With r2SCAN, we obtain for HfTiZnN [Cmcm] a density ρ of 9.32 g/cc, a signed distance to the hull of all other phases (positive above) of -14 meV per atom, an atomization energy per atom of 5.53 eV per atom and a density of states at the Fermi level of 0.44 per eV per atom.

With r2SCAN+rVV10, we obtain for Ba3In2O5Cl2 [#139] a density ρ of 5.88 g/cc, a signed distance to the hull of all other phases (positive above) of -8 meV per atom and an atomization energy per atom of 5.00 eV per atom.

Calculations on ScGa3N4 [#8] with r2SCAN yield a density ρ of 5.31 g/cc, a signed distance to the hull of all other phases (positive above) of 135 meV per atom and an atomization energy per atom of 4.86 eV per atom.

With r2SCAN, we obtain for LaCrTeO6 [P-31c] a density ρ of 5.71 g/cc, a signed distance to the hull of all other phases (positive above) of -32 meV per atom and an atomization energy per atom of 5.32 eV per atom.

With r2SCAN, we obtain for inverse perovskite Sc3AlN a density ρ of 3.42 g/cc, a signed distance to the hull of all other phases (positive above) of -81 meV per atom, an atomization energy per atom of 5.29 eV per atom and a density of states at the Fermi level of 0.48 per eV per atom.

Calculations on Sc3Hf2N4 [#12] with r2SCAN yield a density ρ of 7.90 g/cc, a signed distance to the hull of all other phases (positive above) of 51 meV per atom, an atomization energy per atom of 6.79 eV per atom and a density of states at the Fermi level of 0.29 per eV per atom.

Calculations on HfTeS [#156] with vdW-DF-cx yield a density ρ of 7.37 g/cc, a signed distance to the hull of all other phases (positive above) of 14 meV per atom and a density of states at the Fermi level of 0.25 per eV per atom.

Calculations on CuInTeS [#24] with r2SCAN+rVV10 yield a density ρ of 5.58 g/cc, a signed distance to the hull of all other phases (positive above) of 47 meV per atom and an atomization energy per atom of 3.53 eV per atom.

Calculations on Sr3Ga3N5 [#2] with r2SCAN yield a density ρ of 5.34 g/cc, a signed distance to the hull of all other phases (positive above) of -2 meV per atom and an atomization energy per atom of 4.21 eV per atom. In experiments on it, the density is 5.322 g/cm³ (triclinic, X-ray density).

Calculations on SrSc4O6 [#63] with r2SCAN yield a density ρ of 4.55 g/cc, a signed distance to the hull of all other phases (positive above) of 78 meV per atom, an atomization energy per atom of 6.61 eV per atom and a density of states at the Fermi level of 0.33 per eV per atom.

With r2SCAN, we obtain for Sn3GeO8 [#154] a density ρ of 4.88 g/cc, a signed distance to the hull of all other phases (positive above) of 323 meV per atom and an atomization energy per atom of 4.57 eV per atom.

Calculations on RbHfSe2 [#166] (without spin polarization) with r2SCAN+rVV10 yield a density ρ of 6.78 g/cc, an atomization energy per atom of 4.70 eV per atom and a density of states at the Fermi level of 0.393 per eV per atom.

Calculations on In3Se2 [#166] with r2SCAN+rVV10 yield a density ρ of 5.55 g/cc, a signed distance to the hull of all other phases (positive above) of 134 meV per atom, an atomization energy per atom of 3.06 eV per atom and a density of states at the Fermi level of 0.14 per eV per atom.

Calculations on Sc4Ga4O11 [#1] with r2SCAN yield a density ρ of 5.25 g/cc, a signed distance to the hull of all other phases (positive above) of 174 meV per atom and an atomization energy per atom of 5.87 eV per atom.

With r2SCAN+rVV10, we obtain for Ag2In2TeSe3 [#5] a density ρ of 5.79 g/cc, a signed distance to the hull of all other phases (positive above) of 6 meV per atom and an atomization energy per atom of 3.21 eV per atom.

With r2SCAN, we obtain for CaPtP [#26] a density ρ of 7.47 g/cc, a signed distance to the hull of all other phases (positive above) of -101 meV per atom, an atomization energy per atom of 5.01 eV per atom and a density of states at the Fermi level of 0.051 per eV per atom.